DFT results

r2SCAN meta-GGA gives CaHf(SO4)3 (space group R3c) a me* of 4.60 m_e.
r2SCAN+U+rVV10 predicts that KCa2MnCl8 (space group P2/m) has a me* of 27.00 m_e.
r2SCAN meta-GGA gives Na2PmYS4 (space group P2/m) a me* of 0.60 m_e.
r2SCAN meta-GGA gives Cs2RbIrO6 (space group Fm-3m) a me* of 1.50 m_e.
r2SCAN meta-GGA predicts that NaScSiO4 (space group Pnma) has a me* of 1.80 m_e.
r2SCAN+rVV10 predicts that KAcTe2 (space group R-3m) has a me* of 0.49 m_e.
r2SCAN+rVV10 predicts that LaBiOTe2 (space group P4/nmm) has a me* of 0.19 m_e.
r2SCAN+rVV10 gives CsY(SeO3)Cl2 (space group P21/c) a me* of 5.60 m_e.
r2SCAN+U gives Ra3Fe2CmO9 (space group P-3m1) a me* of 0.76 m_e.
r2SCAN+rVV10 gives CaSn2S4 (space group Pnma) a me* of 0.78 m_e.
r2SCAN+U predicts that BaNiCo3O8 (space group R-3m) has a me* of 1.20 m_e.
r2SCAN+U gives strontium molybdate(IV) (space group C2/m) a me* of 1.10 m_e.
r2SCAN+rVV10 predicts that C20H18S2 (space group Cmc21) has a me* of 3.80 m_e.
r2SCAN+rVV10 gives CuIn2AsTe2 (space group I-4m2) a me* of 0.03 m_e.
r2SCAN meta-GGA gives Cs2CaH4 (space group I4/mmm) a me* of 0.71 m_e.
r2SCAN+U gives NiCoGaO4 (space group P4122) a me* of 1.30 m_e.
r2SCAN+U predicts that Mg2MnSbO6 (space group P1) has a me* of 5.10 m_e.
r2SCAN meta-GGA gives CuInSnS4 thiospinel (space group Imma) a me* of 0.43 m_e.
r2SCAN+rVV10 predicts that C6H20BGaO (space group P-1) has a me* of 1.00 m_e.
r2SCAN+U+rVV10 gives NaBiVCl6 (space group P-31c) a me* of 3.50 m_e.
r2SCAN meta-GGA predicts that Tb3GaO6 (space group Cmc21) has a me* of 0.47 m_e.
r2SCAN+rVV10 predicts that BeSeO4·4H2O (space group Cmce) has a me* of 0.69 m_e.
r2SCAN+rVV10 gives K2PtTe2 (space group Immm) a me* of 0.42 m_e.
r2SCAN meta-GGA gives Zr(SeO4)2 (space group Pnma) a me* of 0.83 m_e.